Calculated properties

Within r2SCAN+D4, Cd_Zn (site 3 of 5) in Ba₂AgZn₇ in P4̄m2 (1 in 28) (remark: doubtful: it includes the strain energy of another functional's geometry) is found to have a substitution energy of -0.1 eV.